DFT results

According to r²SCAN+rVV10, F-43m CdTe(111)A on P63/mmc MoS2(0001), fit 2 has an interface dipole Δ of 0.0509 eV.
At the r²SCAN+rVV10 level, the orthorhombic DyCl₃ (021)/tetragonal Cu₂ZnSnS₄ (100) interface shows an interface dipole Δ of 0.0522 eV.
At the r²SCAN+rVV10 level, P4/nmm SrTiN2(001) on F-43m AlSb(100) shows an interface dipole Δ of -2.92 eV.